{"formula": "Y6PO12", "sg": "R-3, #148", "xc": "DFT (PBEsol)", "formation energy [eV/atom]": -3.24}
{"formula": "Ca2IrCdC", "sg": "P4/mmm", "xc": "HSE06 hybrid DFT", "volume [Å³/atom]": 20.7}
{"formula": "RuIrO4", "sg": "Cmmm", "xc": "DFT (PBEsol)", "resistivity at 300 K [μΩ cm]": 12.4}
{"formula": "TeBr3", "sg": "Cm, #8", "case": "under an applied pressure of 0.5 GPa", "xc": "r2SCAN+D4", "volume [Å³/atom]": 33.2}